Calculated properties

## Cd1 Mg3 S2 Se2 (space group Cmm2), neutral selenium monovacancy (V_Se), pure-element reservoirs, 32-atom supercell
DFT-r2SCAN results
formation energy: 3.77 eV

## strontium disulfide(010) surface (space group C2/c), 6.7 Å thick film
DFT-r2SCAN results
electron affinity: 2.61 eV

## marcasite-type osmium ditelluride(010) surface, 6.4 Å thick film
r²SCAN+rVV10 results
ionization potential: 5.00 eV

## In4AlP2Sb3 (space group Imm2)
DFT-PBEsol results
remark: doubtful: it relaxed to a cell whose proportions differ from the given one's by over 8%
volume: 29.6 Å³ per atom